Si(111), with one H on each top Si atom, etch step (*Si)GeH2F + H(g) → *Si• + GeH3F(g) (H• breaking the last Ge-Si back bond, from the Ge side), 1.15 nm² cell; r2SCAN+rVV10; ΔE_ZPE of adsorption into the pre-reaction state 0.02 eV; zero-point vibrational energy (ZPVE) correction to the reaction energy, with reactants and products at infinite separation 0.18 eV
bare a-HfO2, etch step COF2(g) → COF (on 1 Hf and 1 O) + F (on 2 Hf) (COF2 breaking its C-F bond), 1.19 nm² supercell; r2SCAN+rVV10 (remark: one patch of a glass that a learned potential made); ZPE correction to E_ads before reaction 0.05 eV; ZPE correction to the reaction energy (separated reactants → product) 0.05 eV
low-cristobalite SiO2(101) carrying 4.9 single silanol (≡Si–OH) sites per nm², etch step (*O)3Hf(OH) + HF(g) → (*O)3HfF + H2O(g) (HF replacing OH; Hf in place of the reacting Si atom), cell area 1.63 nm²; r2SCAN+rVV10 (remark: a lower adsorbed state, with the proton already passed, may exist); ΔE_ZPE of adsorption into the pre-reaction state 0.1 eV
otherwise H-covered Si(001)-2×1 with rebonded SB steps, reaction SiH2Cl2(g) → SiHCl2* + H* (dissociative adsorption) at two neighbouring rebonded atoms at a step's foot (bare Ge and bare Ge), 4.73 nm² cell; r2SCAN+rVV10; ZPE(adsorbed state before reaction) − ZPE(separated reactants) 0.00 eV; ZPE correction to the reaction energy, separated reactants → product 0.01 eV